First-principles data

| Crystal | Symmetry | Case | Method | Remark | Result |
|---|---|---|---|---|---|
| CdTiN2 | I-42d | - | MS1 | - | calculated lowest direct band-gap energy E_dir 2.848 eV |
| MgHfPb2O6 | F-43m | - | DD-RSH-CAM | - | calculated lowest direct band-gap energy E_dir 3.551 eV; median photon energy of the optical transitions 8.543 eV |
| Hg3AsI3 | Pm | - | HSE12 | - | calculated VBM–CBM gap 1.27 eV |
| WTiMo2S8 | Imm2 | - | PET-MAD-S 1.6 (machine-learned potential) | doubtful: it includes the strain energy of another functional's geometry | ΔHf -1.05 eV/atom |
| InCo4NiSe8 | F-43m | - | PBEsol | - | frequency of the lowest Γ-point optical mode (negative values denote imaginary frequencies) 90.87 cm^-1 |
| Zr2VS4Te2 | Cm | shear strain of +1.5% between the [010] and [001] directions | r²SCAN+D3(BJ) | - | mean nearest-neighbour (NN) spacing 2.546 Å; smallest first-neighbour distance of sulfur 2.368 Å; longest S bond length in the first coordination shell 2.567 Å |
| TiGeO4 | I-4 | - | r2SCAN | - | stiffness matrix element C33 42.53 GPa; stiffness matrix element C44 5.84 GPa; Hill-averaged Poisson ratio 0.092; longitudinal wave velocity of the polycrystalline aggregate 3.179 km/s; θD^el 253.3 K |
| AuZnAs | P63mc | - | PBEsol | - | bulk modulus K 77 GPa |
| CoPS | Pca21 | - | PBEsol | doubtful | harmonic mean of the directional hole effective masses 0.506 m0 |
| ScTaPd6 | Cmmm | - | PET-OMat-S (machine-learned potential) | - | shear sound speed (polycrystalline) 2.744 km/s; θD^el 363.3 K |
| Cs3RbK2P2 | P3m1 | - | PET-MAD-S 1.6 (machine-learned potential) | - | bulk modulus K 14 GPa |
| CrPd6In | P4/mmm | +0.5% uniaxial deformation along [100] | PBEsol+DMFT | - | largest local d moment surviving at long times in the paramagnet 4.104 Bohr magnetons; largest instantaneous d-shell moment m_inst 4.233 Bohr magnetons |
| Rb2ZrI3Br3 | R-3m | P = 3 GPa | HSE06 | - | calculated VBM–CBM gap 2.52 eV |
| hexagonal Ge2Bi2Te5 | P-3m1 | (0001) plane strained biaxially by -1.6% | PBEsol | - | calculated VBM–CBM gap 0.62 eV |
| Ti2Ag | Cmmm | - | optB86b-vdW | - | net magnetization 0.25 μB/atom |
| Pb2RuTaO6 | P4/mmm | - | PBEsol+DMFT | - | largest local d moment surviving at long times in the paramagnet 0.542 Bohr magnetons; largest instantaneous d-shell moment m_inst 1.347 Bohr magnetons; ratio of the quasiparticle effective mass to the band mass 1.839 |
| HfNbCoGe2 | C2/m | (001) plane strained biaxially by -1% | r2SCAN | - | longest Ge bond length in the first coordination shell 2.842 Å; lattice strain perpendicular to the (001) planes 0.937 % |
| Sc3Zn4Si2 | P-62m | - | PBEsol | - | density of states within about 0.2 eV of the Fermi energy 0.358 states/eV per atom; Hill-averaged shear modulus GH 77.96 GPa; Hill Young's modulus EH 187.4 GPa; stiffness matrix element C11 193.8 GPa; stiffness matrix element C12 49.77 GPa; stiffness matrix element C13 67.17 GPa |
| Ti10PdPt | C2/m | - | TM | - | ΔHf -0.24 eV/atom |
| In3RbNa2BiAs | P3m1 | - | PET-MAD-S 1.6 (machine-learned potential) | without LO-TO splitting | ω_max(Γ) 207 cm^-1 |
| HfZr3O8 | I-42m | - | r2SCAN | - | mean atomic volume 11.2 Å³/atom |
| Co2SSe | I-42d | - | AM05 | - | frequency of the lowest Γ-point optical mode (negative values denote imaginary frequencies) -119.4 cm^-1 |
| BaSeCl | Immm | - | PET-MAD-S 1.6 (machine-learned potential) | - | frequency of the lowest Γ-point optical mode (negative values denote imaginary frequencies) 54.59 cm^-1 |
| ZrTe2 | P-3m1 | - | PBEsol | - | density of states within about 0.2 eV of the Fermi energy 0.352 states/eV per atom; ⟨vF⟩ 5.370 10⁵ m/s |